Q: What does PBEsol+SOC give for the (100) surface of WCo2Ni [I-4m2] (3.5 Å film) (remark: doubtful: it includes the strain energy of another functional's geometry)?
A: The surface formation energy is 3.46 J/m².

Q: What does HSE06 give for the (010) facet of Mo3 Nb2 Ta1 [Cmmm] (6.9 Å thick film) (remark: doubtful: it includes the strain energy of another functional's geometry)?
A: The surface formation energy is 2.87 J/m².

Q: What does GGA-PBEsol give for the (100) facet of Fr1 H2 Na1 [P4/nmm] (18.0 Å thick film)?
A: The surface formation energy is 0.23 J/m².

Task: estimate the r²SCAN result for the (010) facet of Cu1 Ge4 La2 Pt1 [Amm2] (8.7 Å thick film).
Answer: surface formation energy 1.18 J/m²

Q: What does PET-MAD-S 1.6 (machine-learned potential) give for the (11$\bar{2}$0) facet of N2 Sc1 Ta1 [P6$_3$/mmc] (7.6 Å thick film)?
A: The surface formation energy is 3.10 J/m².

Q: What does r²SCAN give for the (10$\bar{1}$0) facet of As1 Fe3 [P6$_3$/mmc] (13.0 Å thick film) (remark: doubtful)?
A: The surface formation energy is 1.05 J/m².

Task: estimate the GGA-PBEsol result for the (001) facet of La1 Rh4 Sn6 [I$\bar{4}$2m] (4.8 Å thick film).
Answer: surface formation energy 1.16 J/m²

Task: estimate the HSE06 result for the (11$\bar{2}$0) facet of La3 P2 S1 [P$\bar{3}$m1] (4.2 Å thick film) (remark: doubtful: it includes the strain energy of another functional's geometry).
Answer: surface formation energy 1.05 J/m²